Computed values

| crystal | system | functional | remark | maximum Mo-O bond length within the adsorbate [Å] |
|---|---|---|---|---|
| MoO2Cl2 adsorbed on (112)-oriented, Si-terminated tetragonal MoSi2 after prior adsorption of 4.8 Cl atoms/nm² | surface cell area 1.24 nm² | rev-vdW-DF2 | the surface itself rearranges; the layer rearranges into a higher form than its reference, and a lower one may exist | 2.12 |
| MoO2Br2(ads) on C2H5-precovered Mo(110) with a C2H5 areal density of 3.6 × 10^14 cm⁻² | surface cell area 1.12 nm² | rev-vdW-DF2 | the layer rearranges into a higher form than its reference, and a lower one may exist | 2.20 |